Relaxed structures from a DFT study of Sn on Si's site at the Si core of the Frank partial of vacancy type in SiC (P63mc)

They can include metastable forms and reference structures, such as a clean host or a free molecule. Learned potentials proposed many of the starting structures, and made any amorphous part.

The defect in the dipole's cell (C360Si359Sn, charge +2), relaxed in r2SCAN:
720
Lattice="15.9459 -19.0004 0.0069 16.0182 19.0004 0.1043 0 0 12.3107" pbc="T T T"
C 17.711 -11.627 0.038
C 15.94 -9.071 0.035
C 14.211 -6.494 0.035
Si 5.338 2.977 0.03
C 5.356 4.902 0.043
Si 21.26 -10.874 0.061
C 21.255 -8.993 0.061
Si 19.476 -8.43 0.055
Si 24.802 -8.042 0.068
C 19.488 -6.546 0.069
Si 15.996 -5.933 0.057
Si 21.242 -5.866 0.075
C 16.048 -4.064 0.085
C 21.257 -4.003 0.091
Si 12.584 -3.357 0.068
Si 17.81 -3.439 0.098
C 17.887 -1.566 0.135
C 12.735 -1.53 0.14
Si 16.153 -0.939 0.134
Si 21.343 -0.916 0.148
C 28.144 -0.367 0.136
C 8.962 2.834 0.112
C 14.286 3.402 0.135
C 19.479 3.424 0.145
Si 10.731 3.737 0.128
Si 21.235 3.998 0.143
Si 16.028 4.055 0.134
C 10.678 5.59 0.106
Si 7.106 5.753 0.078
C 16.004 5.928 0.113
C 21.265 5.858 0.105
Si 12.455 6.369 0.108
Si 17.766 6.573 0.109
C 7.123 7.651 0.072
C 12.466 8.245 0.092
C 17.767 8.466 0.09
Si 10.66 8.677 0.085
Si 15.991 9.076 0.089
C 10.665 10.556 0.069
Si 11.04 -0.901 0.167
C 11.053 0.893 0.203
C 16.128 0.927 0.162
Si 14.396 1.544 0.161
Si 19.512 1.552 0.211
C 21.226 0.909 0.305
Si 9.252 1 0.275
C 8.039 -3.353 1.34
C 25.264 0.456 1.349
Si 7.996 -5.253 1.432
C 16.756 -16.745 1.524
C 13.221 -14.035 1.521
Si 15.015 -13.481 1.541
C 9.724 -11.09 1.523
Si 13.282 -10.821 1.545
C 7.948 -8.387 1.493
Si 11.523 -8.157 1.531
C 11.54 -6.278 1.535
C 6.181 -5.666 1.482
C 2.638 -2.889 1.476
Si 4.463 -2.294 1.463
Si 24.226 -1.105 1.537
C 4.412 -0.328 1.514
Si 0.758 0.331 1.501
Si 27.193 0.512 1.538
Si 2.619 2.905 1.539
C 18.598 -14.183 1.564
Si 20.378 -13.486 1.586
C 15.037 -11.566 1.558
C 20.393 -11.573 1.595
Si 18.598 -10.983 1.581
C 18.6 -9.091 1.589
C 13.272 -8.932 1.553
C 23.927 -8.751 1.607
Si 16.833 -8.453 1.58
Si 22.122 -8.303 1.603
C 16.854 -6.568 1.596
C 22.125 -6.438 1.611
Si 18.619 -5.937 1.61
Si 13.359 -5.844 1.573
Si 23.872 -5.712 1.604
C 18.657 -4.066 1.633
C 13.424 -3.995 1.607
C 23.851 -3.893 1.6
Si 15.207 -3.425 1.627
Si 20.404 -3.406 1.639
Si 9.859 -3.054 1.556
Si 25.502 -2.977 1.596
C 29.128 -2.964 1.598
C 30.899 -0.311 1.595
Si 6.141 0.41 1.572
C 6.289 2.354 1.567
C 27.353 2.519 1.58
Si 29.168 3.029 1.604
Si 8.024 3.31 1.639
Si 23.864 3.812 1.581
C 8.016 5.207 1.625
C 23.921 5.657 1.595
C 13.364 5.832 1.65
Si 25.741 6.018 1.615
Si 9.773 6.093 1.64
Si 15.122 6.533 1.649
Si 20.408 6.513 1.642
C 9.795 7.972 1.626
Si 7.981 8.375 1.611
C 15.121 8.419 1.631
C 20.415 8.397 1.621
Si 23.989 8.723 1.608
Si 13.329 8.936 1.628
Si 18.654 9.081 1.625
C 13.322 10.834 1.611
C 18.647 10.983 1.611
Si 11.513 11.293 1.606
Si 22.208 11.416 1.604
Si 16.862 11.632 1.609
C 11.502 13.207 1.596
C 16.852 13.557 1.596
Si 13.228 14.071 1.598
Si 18.647 14.178 1.592
Si 14.977 16.744 1.587
C 15.304 -1.56 1.67
C 20.491 -1.547 1.682
C 10.017 -1.219 1.724
Si 13.585 -0.928 1.679
Si 18.738 -0.938 1.682
C 13.574 0.916 1.704
C 18.683 0.927 1.741
Si 11.84 1.492 1.729
Si 16.954 1.561 1.708
C 11.668 3.304 1.673
C 16.887 3.437 1.677
C 22.081 3.363 1.682
Si 13.407 3.983 1.67
Si 18.634 4.058 1.679
C 18.633 5.934 1.652
C 8.82 -0.168 1.857
Si 22.157 1.514 1.854
C 7.452 -0.675 2.175
Si 7.223 -2.539 2.824
Si 24.48 1.272 2.834
C 14.024 -16.691 3.039
Si 8.857 -7.863 3.03
C 8.855 -5.968 2.993
Si 5.33 -4.941 3.018
C 5.373 -2.967 2.989
C 1.688 -0.316 3.039
Si 15.845 -16.088 3.061
C 15.898 -14.166 3.08
Si 17.69 -13.539 3.101
Si 12.369 -13.297 3.061
C 17.711 -11.627 3.115
C 12.378 -11.384 3.078
Si 15.935 -10.964 3.102
Si 21.26 -10.874 3.138
Si 10.633 -10.571 3.063
C 15.94 -9.073 3.112
C 21.256 -8.993 3.139
C 10.607 -8.682 3.065
Si 14.185 -8.37 3.098
Si 19.476 -8.43 3.133
Si 24.802 -8.043 3.146
C 14.211 -6.494 3.112
C 19.489 -6.546 3.147
C 24.806 -6.174 3.142
Si 15.996 -5.933 3.135
Si 10.685 -5.596 3.07
Si 26.527 -5.273 3.14
C 10.745 -3.732 3.099
Si 12.584 -3.357 3.146
Si 22.998 -3.318 3.137
C 26.498 -3.343 3.134
Si 28.163 -2.347 3.121
C 23.16 -1.422 3.11
C 28.059 -0.275 3.087
Si 3.487 0.336 3.058
Si 29.947 0.354 3.117
C 3.547 2.263 3.079
Si 5.338 2.977 3.108
C 24.683 3.092 3.098
Si 26.53 3.324 3.127
C 5.357 4.902 3.121
C 26.589 5.248 3.148
Si 23.064 6.334 3.142
C 7.123 7.651 3.15
C 23.071 8.208 3.145
C 10.665 10.555 3.146
C 21.308 10.853 3.145
Si 14.179 11.543 3.148
Si 19.545 11.591 3.146
C 14.158 13.48 3.135
C 19.544 13.52 3.132
Si 15.936 14.181 3.134
C 15.913 16.113 3.124
Si 17.727 16.752 3.125
Si 21.244 -5.865 3.153
C 16.048 -4.064 3.163
C 21.262 -4.001 3.169
Si 17.81 -3.44 3.176
C 17.886 -1.567 3.214
C 12.735 -1.53 3.217
Si 11.04 -0.901 3.245
Si 16.152 -0.939 3.213
Si 21.365 -0.913 3.221
C 16.124 0.926 3.243
Si 14.394 1.544 3.24
C 8.962 2.834 3.19
C 14.286 3.402 3.213
C 19.484 3.423 3.221
Si 10.731 3.737 3.206
Si 21.24 3.992 3.217
Si 16.028 4.055 3.212
C 10.678 5.59 3.183
Si 7.106 5.753 3.156
C 16.003 5.928 3.191
C 21.267 5.854 3.182
Si 12.455 6.369 3.186
Si 17.766 6.573 3.187
C 12.466 8.244 3.17
C 17.767 8.466 3.168
Si 10.66 8.676 3.163
Si 21.319 8.96 3.156
Si 15.991 9.075 3.167
C 15.979 10.978 3.151
C 11.053 0.893 3.28
Si 19.539 1.552 3.283
C 21.278 0.918 3.366
Si 9.252 1 3.352
C 8.04 -3.354 4.417
C 25.257 0.461 4.43
Si 7.996 -5.253 4.51
Si 4.465 -2.295 4.541
C 16.756 -16.745 4.601
C 18.597 -14.183 4.641
C 13.22 -14.036 4.6
Si 15.014 -13.482 4.619
C 15.037 -11.567 4.636
C 9.725 -11.099 4.597
Si 13.281 -10.824 4.621
C 13.272 -8.934 4.63
C 7.949 -8.388 4.57
Si 11.523 -8.157 4.608
C 11.54 -6.278 4.612
C 6.181 -5.667 4.559
Si 9.86 -3.054 4.634
C 2.641 -2.89 4.553
Si 24.232 -1.106 4.618
C 4.416 -0.328 4.592
Si 0.753 0.331 4.573
Si 27.18 0.528 4.577
C 6.289 2.354 4.645
Si 2.619 2.904 4.617
Si 20.378 -13.486 4.664
C 20.393 -11.573 4.672
Si 18.598 -10.983 4.659
C 18.601 -9.091 4.667
C 23.927 -8.752 4.684
Si 16.833 -8.454 4.657
Si 22.122 -8.303 4.681
C 16.855 -6.568 4.673
C 22.125 -6.438 4.689
Si 18.62 -5.936 4.687
Si 13.359 -5.844 4.65
Si 23.872 -5.713 4.681
C 18.659 -4.065 4.71
C 13.424 -3.995 4.684
C 23.851 -3.893 4.677
Si 15.207 -3.425 4.705
Si 20.408 -3.404 4.714
Si 25.503 -2.979 4.675
C 29.118 -2.946 4.659
C 15.302 -1.561 4.748
C 30.881 -0.309 4.658
Si 6.142 0.411 4.656
C 27.352 2.521 4.66
Si 29.169 3.029 4.682
Si 8.025 3.31 4.717
Si 23.865 3.802 4.657
Si 13.408 3.983 4.748
C 8.016 5.207 4.703
C 23.923 5.649 4.669
C 13.364 5.832 4.728
C 18.633 5.934 4.729
Si 25.743 6.003 4.688
Si 9.773 6.092 4.717
Si 15.122 6.533 4.727
Si 20.408 6.513 4.717
C 9.795 7.971 4.704
Si 7.982 8.374 4.689
C 15.121 8.418 4.709
C 20.414 8.396 4.698
Si 23.99 8.722 4.684
Si 13.329 8.934 4.706
Si 18.655 9.08 4.703
C 13.321 10.831 4.688
C 18.648 10.982 4.688
Si 11.514 11.292 4.683
Si 22.208 11.415 4.681
Si 16.864 11.631 4.687
C 11.502 13.207 4.672
C 16.854 13.555 4.673
Si 13.225 14.075 4.668
Si 18.649 14.177 4.67
Si 14.972 16.748 4.658
C 20.5 -1.543 4.753
C 10.018 -1.219 4.801
Si 13.584 -0.928 4.757
Si 18.744 -0.937 4.756
C 13.573 0.915 4.783
C 18.697 0.927 4.81
Si 11.839 1.492 4.808
Si 16.962 1.561 4.781
C 11.668 3.304 4.752
C 16.889 3.437 4.753
C 22.081 3.363 4.762
Si 18.635 4.057 4.755
C 8.821 -0.168 4.934
Si 22.163 1.518 4.946
C 7.455 -0.675 5.251
Si 7.223 -2.54 5.902
Si 24.472 1.274 5.912
C 14.023 -16.692 6.116
Si 15.844 -16.089 6.139
Si 12.369 -13.297 6.14
Si 10.634 -10.571 6.138
C 10.607 -8.682 6.14
Si 8.857 -7.863 6.107
C 8.855 -5.968 6.071
Si 10.685 -5.596 6.147
Si 5.33 -4.941 6.096
C 5.373 -2.967 6.067
C 1.688 -0.316 6.11
C 28.055 -0.276 6.116
Si 3.487 0.336 6.133
C 15.897 -14.167 6.158
Si 17.69 -13.539 6.178
C 17.711 -11.628 6.192
C 12.379 -11.384 6.156
Si 15.935 -10.964 6.179
Si 21.26 -10.874 6.216
C 15.94 -9.073 6.189
C 21.255 -8.994 6.216
Si 14.185 -8.37 6.174
Si 19.476 -8.43 6.21
Si 24.802 -8.045 6.223
C 14.211 -6.494 6.189
C 19.489 -6.546 6.224
C 24.807 -6.177 6.218
Si 15.996 -5.933 6.212
Si 21.244 -5.865 6.23
Si 26.527 -5.274 6.217
C 16.049 -4.064 6.24
C 21.261 -4 6.246
C 10.744 -3.732 6.177
Si 12.583 -3.357 6.223
Si 22.998 -3.319 6.214
C 26.499 -3.344 6.211
Si 28.163 -2.349 6.187
C 23.159 -1.423 6.187
Si 29.945 0.354 6.183
C 3.547 2.262 6.157
Si 5.338 2.977 6.186
C 24.684 3.095 6.177
Si 26.529 3.324 6.207
C 5.357 4.902 6.199
C 26.589 5.248 6.226
Si 7.106 5.753 6.234
Si 23.064 6.335 6.215
C 7.123 7.651 6.227
C 12.466 8.244 6.248
C 23.071 8.209 6.22
C 17.767 8.465 6.245
Si 10.66 8.676 6.24
Si 21.319 8.959 6.233
Si 15.992 9.075 6.245
C 10.665 10.554 6.224
C 21.308 10.853 6.222
C 15.979 10.978 6.228
Si 14.18 11.542 6.222
Si 19.545 11.591 6.224
C 14.159 13.479 6.205
C 19.544 13.52 6.21
Si 15.936 14.18 6.208
C 15.913 16.112 6.195
Si 17.727 16.752 6.199
Si 17.811 -3.439 6.252
C 17.888 -1.566 6.288
C 12.735 -1.53 6.295
Si 11.04 -0.901 6.323
Si 16.154 -0.939 6.289
Si 21.364 -0.913 6.299
C 16.131 0.926 6.318
Si 14.398 1.544 6.317
C 8.961 2.834 6.268
C 14.287 3.402 6.29
C 19.483 3.424 6.298
Si 10.731 3.737 6.284
Si 21.237 3.998 6.293
Si 16.029 4.054 6.289
C 10.678 5.59 6.261
C 16.004 5.927 6.269
C 21.266 5.858 6.257
Si 12.455 6.368 6.264
Si 17.766 6.572 6.265
C 11.052 0.893 6.358
C 21.272 0.917 6.446
Si 9.251 0.999 6.43
Si 19.538 1.553 6.359
C 8.039 -3.353 7.495
C 25.256 0.456 7.509
C 7.948 -8.387 7.648
C 6.181 -5.666 7.637
Si 7.996 -5.253 7.587
C 2.638 -2.889 7.631
Si 4.463 -2.294 7.619
Si 0.758 0.33 7.643
Si 27.19 0.509 7.62
C 16.755 -16.745 7.678
C 18.597 -14.183 7.718
C 13.22 -14.036 7.678
Si 15.014 -13.482 7.697
Si 20.378 -13.486 7.741
C 15.037 -11.566 7.714
C 20.393 -11.573 7.75
C 9.724 -11.089 7.672
Si 18.598 -10.983 7.736
Si 13.282 -10.821 7.698
C 18.6 -9.091 7.744
C 13.272 -8.932 7.707
Si 16.833 -8.453 7.734
Si 11.523 -8.157 7.685
C 16.855 -6.568 7.75
C 11.54 -6.278 7.69
Si 13.359 -5.844 7.728
Si 9.859 -3.054 7.711
C 29.129 -2.968 7.719
Si 24.225 -1.111 7.698
C 4.412 -0.328 7.67
C 30.899 -0.311 7.721
Si 6.139 0.411 7.732
C 6.288 2.355 7.723
C 27.352 2.517 7.742
Si 2.618 2.905 7.694
Si 23.861 3.816 7.729
C 23.921 5.659 7.743
C 11.502 13.206 7.749
Si 13.229 14.069 7.738
Si 18.647 14.178 7.747
Si 14.977 16.744 7.729
C 23.927 -8.752 7.763
Si 22.122 -8.304 7.758
C 22.124 -6.439 7.766
Si 18.62 -5.936 7.764
Si 23.873 -5.716 7.757
C 18.658 -4.065 7.787
C 13.424 -3.995 7.761
C 23.852 -3.899 7.751
Si 15.207 -3.425 7.782
Si 20.406 -3.405 7.791
Si 25.502 -2.981 7.752
C 15.303 -1.561 7.824
C 20.495 -1.544 7.828
Si 13.585 -0.928 7.834
Si 18.741 -0.937 7.832
Si 29.167 3.027 7.76
Si 8.024 3.31 7.795
C 11.669 3.304 7.829
C 16.889 3.437 7.831
C 22.076 3.373 7.837
Si 13.408 3.983 7.826
Si 18.636 4.057 7.833
C 8.016 5.207 7.78
C 13.364 5.832 7.805
C 18.634 5.934 7.807
Si 25.74 6.018 7.76
Si 9.772 6.093 7.795
Si 15.122 6.533 7.804
Si 20.408 6.514 7.795
C 9.795 7.971 7.782
Si 7.982 8.375 7.767
C 15.121 8.418 7.787
C 20.415 8.397 7.776
Si 23.989 8.724 7.76
Si 13.329 8.936 7.783
Si 18.655 9.081 7.78
C 13.322 10.834 7.766
C 18.647 10.983 7.766
Si 11.513 11.292 7.761
Si 22.208 11.416 7.759
Si 16.862 11.632 7.764
C 16.852 13.557 7.75
C 10.017 -1.219 7.879
C 13.574 0.915 7.858
C 18.701 0.928 7.89
Si 11.84 1.492 7.884
Si 16.964 1.561 7.86
C 8.819 -0.168 8.012
Si 22.155 1.528 8.018
C 7.452 -0.675 8.33
Si 24.422 1.303 8.943
Si 7.222 -2.539 8.979
C 8.855 -5.968 9.149
C 5.372 -2.967 9.145
C 28.142 -0.372 9.07
C 14.016 -16.696 9.195
Si 15.842 -16.09 9.217
C 15.898 -14.166 9.236
Si 12.371 -13.286 9.216
C 12.381 -11.377 9.234
Si 10.633 -10.57 9.216
C 10.607 -8.681 9.219
Si 8.856 -7.863 9.185
Si 10.685 -5.596 9.225
Si 5.33 -4.941 9.174
Si 28.184 -2.367 9.24
C 1.681 -0.316 9.19
Si 3.483 0.336 9.212
Si 29.963 0.337 9.241
C 3.546 2.263 9.235
C 24.68 3.111 9.244
Si 17.69 -13.539 9.255
C 17.711 -11.628 9.27
Si 15.937 -10.961 9.256
Si 21.26 -10.874 9.294
C 15.94 -9.071 9.266
C 21.255 -8.993 9.294
Si 14.185 -8.369 9.252
Si 19.475 -8.431 9.288
Si 24.802 -8.043 9.302
C 14.211 -6.494 9.267
C 19.488 -6.547 9.302
C 24.806 -6.173 9.298
Si 15.996 -5.933 9.29
Si 21.242 -5.868 9.307
Si 26.527 -5.272 9.295
C 16.048 -4.064 9.318
C 21.257 -4.007 9.323
C 10.745 -3.732 9.255
Si 12.584 -3.357 9.301
Si 17.81 -3.439 9.33
Si 22.992 -3.33 9.285
C 26.502 -3.34 9.288
C 23.136 -1.45 9.251
C 8.962 2.834 9.346
Si 5.337 2.977 9.263
Si 26.52 3.372 9.27
C 5.356 4.902 9.276
C 26.585 5.279 9.293
C 10.678 5.59 9.339
Si 7.106 5.753 9.311
C 16.004 5.928 9.346
C 21.267 5.859 9.337
Si 23.065 6.336 9.295
Si 12.455 6.369 9.341
Si 17.766 6.573 9.342
C 7.123 7.651 9.305
C 12.466 8.245 9.325
C 23.072 8.21 9.299
C 17.767 8.466 9.323
Si 10.66 8.677 9.318
Si 21.319 8.96 9.311
Si 15.991 9.076 9.322
C 10.665 10.556 9.302
C 21.308 10.854 9.3
C 15.978 10.98 9.306
Si 14.178 11.545 9.302
Si 19.545 11.592 9.302
C 14.155 13.485 9.286
C 19.543 13.521 9.288
Si 15.934 14.183 9.287
C 15.908 16.114 9.275
Si 17.723 16.752 9.278
C 17.887 -1.567 9.365
C 12.735 -1.53 9.372
Si 11.04 -0.901 9.4
Si 16.153 -0.939 9.366
Si 21.357 -0.916 9.374
C 11.053 0.893 9.435
C 16.127 0.926 9.393
Si 14.396 1.544 9.393
Si 19.543 1.553 9.442
C 14.287 3.402 9.368
C 19.484 3.424 9.378
Si 10.731 3.737 9.361
Si 21.237 3.999 9.373
Si 16.029 4.055 9.366
C 21.287 0.918 9.535
Si 9.251 0.999 9.507
C 8.039 -3.353 10.573
C 24.996 0.503 10.566
C 7.948 -8.387 10.726
C 6.181 -5.666 10.715
Si 7.996 -5.253 10.665
C 2.637 -2.889 10.709
Si 4.462 -2.294 10.696
C 4.411 -0.328 10.747
Si 0.748 0.331 10.727
Sn 27.133 0.506 10.739
C 16.754 -16.746 10.756
C 18.597 -14.183 10.796
C 13.234 -14.011 10.755
Si 15.023 -13.47 10.774
Si 20.378 -13.486 10.819
C 15.043 -11.558 10.791
C 20.393 -11.573 10.828
C 9.724 -11.09 10.753
Si 18.598 -10.983 10.814
Si 13.284 -10.819 10.777
C 18.6 -9.091 10.822
C 13.273 -8.931 10.785
C 23.927 -8.751 10.84
Si 16.833 -8.454 10.812
Si 22.122 -8.302 10.836
Si 11.523 -8.157 10.763
C 16.854 -6.568 10.828
C 22.125 -6.436 10.845
C 11.54 -6.278 10.768
Si 18.619 -5.937 10.842
Si 13.359 -5.844 10.805
Si 23.874 -5.708 10.837
C 13.424 -3.995 10.839
C 23.853 -3.886 10.833
Si 9.859 -3.054 10.789
Si 25.508 -2.963 10.831
C 29.116 -2.944 10.814
Si 24.161 -1.123 10.771
C 30.876 -0.312 10.813
Si 6.139 0.411 10.81
C 6.288 2.355 10.8
C 27.349 2.698 10.82
Si 2.618 2.904 10.772
Si 29.177 3.063 10.838
Si 23.864 3.808 10.813
C 23.921 5.655 10.824
Si 25.741 6.016 10.844
Si 7.981 8.375 10.845
Si 23.989 8.724 10.839
C 13.321 10.834 10.844
C 18.647 10.983 10.844
Si 11.513 11.293 10.839
Si 22.208 11.416 10.837
Si 16.862 11.633 10.842
C 11.501 13.208 10.828
C 16.851 13.558 10.828
Si 13.223 14.078 10.823
Si 18.647 14.178 10.825
Si 14.971 16.747 10.813
C 18.657 -4.066 10.865
Si 15.207 -3.425 10.86
Si 20.405 -3.407 10.869
C 15.304 -1.56 10.902
C 20.492 -1.546 10.907
Si 13.585 -0.928 10.912
Si 18.739 -0.938 10.91
C 13.574 0.916 10.936
Si 16.958 1.561 10.934
Si 8.024 3.31 10.873
C 11.669 3.304 10.906
C 16.888 3.437 10.909
C 22.076 3.37 10.92
Si 13.408 3.983 10.903
Si 18.634 4.058 10.912
C 8.016 5.207 10.858
C 13.364 5.832 10.883
C 18.634 5.934 10.885
Si 9.772 6.093 10.873
Si 15.122 6.533 10.882
Si 20.408 6.514 10.874
C 9.795 7.972 10.859
C 15.121 8.419 10.864
C 20.415 8.397 10.854
Si 13.329 8.936 10.861
Si 18.654 9.081 10.858
C 10.017 -1.219 10.957
C 18.69 0.927 10.963
Si 11.84 1.492 10.962
C 8.819 -0.168 11.09
Si 22.123 1.532 11.145
C 7.452 -0.675 11.408
Si 7.222 -2.539 12.057
Si 24.384 1.305 12.122
C 8.855 -5.968 12.226
C 5.372 -2.967 12.222
C 14.018 -16.695 12.271
Si 15.843 -16.089 12.294
C 15.898 -14.165 12.313
Si 17.69 -13.539 12.334
Si 12.372 -13.284 12.296
C 12.382 -11.376 12.311
Si 15.937 -10.961 12.336
Si 10.633 -10.57 12.296
C 10.607 -8.681 12.297
Si 14.185 -8.369 12.331
Si 8.857 -7.863 12.263
Si 10.685 -5.596 12.303
Si 5.33 -4.941 12.252
C 10.745 -3.732 12.332
C 1.681 -0.316 12.269
Si 3.483 0.336 12.29
C 3.546 2.262 12.312
C 24.687 3.115 12.337
C 24.806 -6.173 12.375
Si 26.527 -5.271 12.373
Si 22.991 -3.32 12.373
C 26.503 -3.341 12.37
Si 28.184 -2.366 12.377
C 23.133 -1.426 12.351
Si 29.967 0.338 12.369
Si 26.522 3.373 12.374
C 26.587 5.28 12.393
Si 23.065 6.334 12.375
C 23.072 8.209 12.378
Si 21.319 8.96 12.389
C 21.308 10.854 12.378
C 15.978 10.98 12.384
Si 14.178 11.546 12.38
Si 19.545 11.592 12.38
C 14.155 13.486 12.366
C 19.543 13.521 12.365
Si 15.934 14.183 12.365
C 15.908 16.115 12.355
Si 17.723 16.752 12.357
